Simulation summary

Q: What does r2SCAN meta-GGA give for Ga<sub>3</sub>Ni<sub>2</sub>Ba [Cmcm]?
A: The absorptive part of the interband relative permittivity at 3 eV is 13 and the absorptive part of the interband relative permittivity at 5 eV is 8.5.

Task: estimate the r2SCAN meta-GGA result for SnIn<sub>2</sub>Rh [Cmcm].
Answer: absorptive part of the interband relative permittivity at 0.5 eV 45, absorptive part of the interband relative permittivity at 0.75 eV 53, absorptive part of the interband relative permittivity at 1 eV 55, absorptive part of the interband relative permittivity at 1.25 eV 42, absorptive part of the interband relative permittivity at 1.5 eV 36 and absorptive part of the interband relative permittivity at 2 eV 26

Q: What does r2SCAN meta-GGA give for HgEu [Pm-3m]?
A: The absorptive part of the interband relative permittivity at 3 eV is 6.9 and the absorptive part of the interband relative permittivity at 5 eV is 4.9.

Task: estimate the r2SCAN meta-GGA result for InPtRhTi [I-4m2].
Answer: absorptive part of the interband relative permittivity at 0.5 eV 46, absorptive part of the interband relative permittivity at 0.75 eV 34, absorptive part of the interband relative permittivity at 1 eV 28, absorptive part of the interband relative permittivity at 1.25 eV 24, absorptive part of the interband relative permittivity at 1.5 eV 19 and absorptive part of the interband relative permittivity at 2 eV 30

Q: What does r2SCAN meta-GGA give for Hf4ZrGa [C2/m]?
A: The absorptive part of the interband relative permittivity at 3 eV is 15 and the absorptive part of the interband relative permittivity at 5 eV is 9.3.

Task: estimate the r2SCAN meta-GGA result for Al<sub>3</sub>NiZr [Pnma].
Answer: absorptive part of the interband relative permittivity at 0.5 eV 47, absorptive part of the interband relative permittivity at 0.75 eV 30, absorptive part of the interband relative permittivity at 1 eV 27, absorptive part of the interband relative permittivity at 1.25 eV 27, absorptive part of the interband relative permittivity at 1.5 eV 26 and absorptive part of the interband relative permittivity at 2 eV 22

Task: estimate the r2SCAN meta-GGA result for In<sub>4</sub>LaSr [Imm2].
Answer: absorptive part of the interband relative permittivity at 3 eV 15 and absorptive part of the interband relative permittivity at 5 eV 5.1

Q: What does r2SCAN meta-GGA give for CuZr<sub>4</sub>C<sub>2</sub> [Cmcm]?
A: The absorptive part of the interband relative permittivity at 3 eV is 11 and the absorptive part of the interband relative permittivity at 5 eV is 9.6.